DFT results

monoclinic Ir₃AgNi (Cm) by DFT (PBEsol) => formation energy per atom 0.22 eV atom⁻¹
trigonal NiCuRu₄ (P3m1) by hybrid DFT (HSE06) => formation energy per atom 0.21 eV atom⁻¹
Sr3SiS (Pm-3m) by MS2 => formation energy per atom -0.81 eV atom⁻¹
LiAgGaBO4 (I-4) by DFT (r2SCAN) => formation energy per atom -1.93 eV atom⁻¹
orthorhombic ZrPt₆Pd₂ (Imm2) by vdW-DF-cx (remark: doubtful: it includes the strain energy of another functional's geometry) => formation energy per atom -0.52 eV atom⁻¹
trigonal NiPt₂ (P3̄m1) by r²SCAN+rVV10 => formation energy per atom -0.11 eV atom⁻¹
monoclinic Sn₄Cu₂Ag (C2/m) by DFT (r2SCAN) => formation energy per atom 0.10 eV atom⁻¹
orthorhombic ZnNiRhMn (Pmmm) by DFT (LDA) => formation energy per atom -0.12 eV atom⁻¹
tetragonal Cu₈Ru (I4/mmm) by DFT (LDA) (remark: doubtful: it includes the strain energy of another functional's geometry) => formation energy per atom 0.17 eV atom⁻¹
orthorhombic NbMn₂B₄ (Immm) by DFT (PBEsol) => formation energy per atom -0.65 eV atom⁻¹
Mg3Zn3S5Se (P1) by WC (remark: doubtful: it includes the strain energy of another functional's geometry) => formation energy per atom -1.10 eV atom⁻¹
monoclinic MgGeAl₂In₂O₈ (Cm) by GAM (remark: doubtful: it includes the strain energy of another functional's geometry) => formation energy per atom -1.64 eV atom⁻¹